{"compound": "free-standing (001) slab of polar orthorhombic (Pca21) HfO2 with 12 cation layers", "system": "polar axis c, 1×2 cell, with 1 × (O²⁻ added on the positive face and O²⁻ taken off on the negative face) per 52 Å² cell", "method": "one-shot HSE06 on r2SCAN+rVV10 orbitals and geometries", "remark": "not checked against measurements; the k-mesh can miss a band edge", "electron affinity (EA) based on the bulk conduction band edge, on the face with positive polarisation charge [eV]": 2.27, "electron affinity (EA) based on the bulk conduction band edge, on the face with negative polarisation charge [eV]": 2.22}
{"compound": "a free-standing (110) film of 8 cation layers cut from polar orthorhombic (Pca21) Hf0.5Zr0.5O2", "system": "polar axis c, Hf and Zr in alternate planes, with 2 × (O replaced by 2 F) on each face per 37 Å² cell", "method": "one-shot HSE06 on r2SCAN+rVV10 orbitals and geometries", "remark": "not checked against measurements; the k-mesh can miss a band edge", "bulk-referenced electron affinity (average of the two surfaces) [eV]": 4.57}
{"compound": "a free-standing (001) film of 2 cation layers cut from tetragonal (P42/nmc) ZrO2", "system": "indexed on a 3.6 × 3.6 × 5.2 Å cell, in-plane lattice relaxed, with areas as cut, bare", "method": "HSE06 on r2SCAN+rVV10 geometries", "remark": "not checked against measurements; the k-mesh can miss a band edge", "bulk-referenced electron affinity (average of the two surfaces) [eV]": 2.95}